Compound	System	Theory	Remark	Result
Si	substitutional Cl, spin state with total moment 1 μB for defect charge +2 and 0 μB for defect charge +1	HSE	the spin is unsure; may be a broken-symmetry spin state; such barriers missed their lab check, and real ones can be far lower	classical capture barrier from the configuration-coordinate curves (hole capture at charge +1) 0.02 eV; Marcus capture barrier (hole capture at charge +1) 0.02 eV
4H-SiC	Hg-on-Si substitution, Si(h) site, total magnetization 1 μ_B (q = -1) and 0 μ_B (q = -2)	DD-r2SCAN	from an extrapolated curve; such barriers missed their lab check, and real ones can be far lower	classical capture barrier from the configuration-coordinate curves (hole capture at charge -2) 2.03 eV
low quartz (SiO$_{2}$)	O-H pair (O$_{i}$–H$_{i}$), total spin moment of 1 μB in the 0 charge state and 0 μB in the -1 charge state, with a metastable structure in the -1 charge state	DD-r2SCAN	such barriers missed their lab check, and real ones can be far lower	classical capture barrier from the configuration-coordinate curves (electron capture at charge 0) 1.84 eV; Marcus capture barrier (electron capture at charge 0) 1.01 eV; Marcus capture barrier (hole capture at charge -1) 0.50 eV
monoclinic HfO$_{2}$	S-on-O substitution, at the O site with 3 Hf neighbors (average distance 2.08 Å), spin moment 0 μB in the +8 charge state and 1 μB in the +7 charge state	HISS	it has rearranged away from the named sites; the same atoms are lower as another defect; one charge is never the lowest (negative U); an unsure charge correction; the carrier changes its orbital on the way; one vibration describes it poorly; the host also self-traps holes; such barriers missed their lab check, and real ones can be far lower	classical capture barrier from the configuration-coordinate curves (hole capture at charge +7) 0.24 eV; Marcus capture barrier (hole capture at charge +7) 0.10 eV